Computed values

At the transition-state theory on ωB97M(2)//PBE0-D3(BJ) level, the gas-phase reaction Ta(OMe)5 + H2 → TaH(OMe)4 + MeOH (remark: not checked against measurements; the saddle lies below the separated products) shows a log10 of the pseudo-first-order rate coefficient (s⁻¹) at 200 °C under 100 Pa of the co-reactant of -8.7, a log10 of the pseudo-first-order rate coefficient (s⁻¹) at 300 °C under 100 Pa of the co-reactant of -6.6 and a log10 of the pseudo-first-order rate coefficient (s⁻¹) at 400 °C under 100 Pa of the co-reactant of -5.2.